{"formula": "clean Co(0001) surface", "case": "reaction Ru(chd)(CO)3 → C9H7O3Ru* + H* (by C-H scission; Ru(chd)(CO)3 = tricarbonyl(1,3-cyclohexadiene)ruthenium), in-plane cell area 0.84 nm², pressure of the gas 10 Pa", "xc": "transition-state theory on optB88-vdW//r²SCAN+rVV10", "remark": "r2SCAN+rVV10 missed its lab check on sticking probabilities; a higher saddle may lie on the way; a lower path may exist; with estimated vibrations", "Arrhenius activation energy of the reaction from the adsorbed state at 250 °C [eV]": 0.41, "log k (base 10, k in s⁻¹) for the surface reaction from the adsorbed state at 250 °C": 10.3, "decadic logarithm of the reverse reaction rate constant, k in s⁻¹, at 250 °C": 9.8, "base-10 logarithm of the reactive sticking coefficient, 250 °C": 0.0}